Computed values

hydroxylated (101) face of α-cristobalite (SiO<sub>2</sub>) bearing 4.9 Q³ silanols per nm², etch step (*CH2)2(*O)SiF + H(g) → (*CH2)2SiF• + *OH (H• breaking the Si-O back bond, from the O side; CH2 in place of two of the site's O neighbours), 1.63 nm² surface cell by HSE06-D3(BJ)//r2SCAN+rVV10 with a CCSD(T) cluster correction (remark: this method missed its lab check on barriers; a lower path may exist; semilocal DFT tends to lower or remove radicals' barriers) => ΔE‡ relative to the adsorbed reactants 2.17 eV, transition state energy E<sub>TS</sub> referenced to the free reactants 2.13 eV, reverse barrier height 0.75 eV